Task: estimate the r²SCAN+rVV10 result for Bi2MgS4 (R-3m, no. 166).
Answer: magnitude of the Bi quadrupole coupling constant 21.1 MHz and Bi NQR frequency ν_NQR (highest line) 3.52 MHz

Q: What does r²SCAN+rVV10 give for Sr3CaY3Se8 (R-3m, no. 166)?
A: The magnitude of the Ca quadrupole coupling constant is 0.307 MHz, the Ca NQR frequency ν_NQR (highest line) is 0.066 MHz, the V_zz(Y) is 2.91 ×10²¹ V/m² and the asymmetry parameter η of the Y EFG tensor is 0.05.

Task: estimate the r2SCAN result for CrPd2Ag (P4/mmm, no. 123).
Answer: magnitude of the Pd quadrupole coupling constant 85.2 MHz, Pd NQR frequency ν_NQR (highest line) 24.7 MHz, V_zz(Ag) -4.22 ×10²¹ V/m² and asymmetry parameter η of the Ag EFG tensor 0.00

Q: What does r2SCAN give for IrPd2Sb6 (P-31m)?
A: The magnitude of the Sb quadrupole coupling constant is 198 MHz and the Sb NQR frequency ν_NQR (highest line) is 56.9 MHz.

Q: What does r2SCAN give for CaMg2Pd2 (I4/mmm, no. 139)?
A: The magnitude of the Mg quadrupole coupling constant is 1.06 MHz, the Mg NQR frequency ν_NQR (highest line) is 0.318 MHz, the V_zz(Pd) is -5.11 ×10²¹ V/m², the asymmetry parameter η of the Pd EFG tensor is 0.00, the magnitude of the Pd quadrupole coupling constant is 81.6 MHz and the Pd NQR frequency ν_NQR (highest line) is 24.5 MHz.

Task: estimate the r2SCAN result for Cr2PdAu6 (C2/m, no. 12).
Answer: magnitude of the Pd quadrupole coupling constant 48.9 MHz and Pd NQR frequency ν_NQR (highest line) 13.6 MHz

Q: What does r²SCAN+rVV10 give for orthorhombic CuGeO3 (Pmma, no. 51)?
A: The magnitude of the Ge quadrupole coupling constant is 17.4 MHz and the Ge NQR frequency ν_NQR (highest line) is 2.89 MHz.

Task: estimate the r2SCAN result for K2LiBS3 (C2).
Answer: magnitude of the B quadrupole coupling constant 2.31 MHz and B NQR frequency ν_NQR (highest line) 1.16 MHz

Task: estimate the r2SCAN result for VGeSb (P4/nmm).
Answer: magnitude of the Ge quadrupole coupling constant 50.9 MHz, Ge NQR frequency ν_NQR (highest line) 8.48 MHz, V_zz(Sb) 4.59 ×10²¹ V/m², asymmetry parameter η of the Sb EFG tensor 0.00, magnitude of the Sb quadrupole coupling constant 60.3 MHz and Sb NQR frequency ν_NQR (highest line) 18.1 MHz

Q: What does r2SCAN give for Ag2MnTi2S6 (P-31m, no. 162)?
A: The magnitude of the S quadrupole coupling constant is 4.91 MHz and the S NQR frequency ν_NQR (highest line) is 2.60 MHz.

Task: estimate the r²SCAN+rVV10 result for C5H9NO3S (P2_12_12_1, no. 19).
Answer: magnitude of the S quadrupole coupling constant 39.7 MHz and S NQR frequency ν_NQR (highest line) 21.2 MHz

Q: What does r²SCAN+U give for LiCaNp2O8 (Cm, no. 8)?
A: The magnitude of the Ca quadrupole coupling constant is 2.17 MHz and the Ca NQR frequency ν_NQR (highest line) is 0.448 MHz.

Q: What does r2SCAN give for MgTiNi2Sb2 (I-42d)?
A: The magnitude of the Ti quadrupole coupling constant is 1.77 MHz, the Ti NQR frequency ν_NQR (highest line) is 0.380 MHz, the V_zz(Ni) is 2.90 ×10²¹ V/m², the asymmetry parameter η of the Ni EFG tensor is 0.65, the magnitude of the Ni quadrupole coupling constant is 11.3 MHz and the Ni NQR frequency ν_NQR (highest line) is 6.06 MHz.

Q: What does r2SCAN give for ScNbRh2Bi2 (Pmn2_1, no. 31)?
A: The magnitude of the Nb quadrupole coupling constant is 8.01 MHz and the Nb NQR frequency ν_NQR (highest line) is 1.24 MHz.

Q: What does r²SCAN+U+rVV10 give for MnAl2Br2Cl6 (C2/m, no. 12)?
A: The magnitude of the Al quadrupole coupling constant is 6.56 MHz, the Al NQR frequency ν_NQR (highest line) is 1.93 MHz, the V_zz(Br) is 28.0 ×10²¹ V/m², the asymmetry parameter η of the Br EFG tensor is 0.47, the magnitude of the Br quadrupole coupling constant is 209 MHz and the Br NQR frequency ν_NQR (highest line) is 108 MHz.

Task: estimate the r2SCAN result for TaNi2Pt8 (C2/m, no. 12).
Answer: magnitude of the Ni quadrupole coupling constant 16.6 MHz and Ni NQR frequency ν_NQR (highest line) 8.82 MHz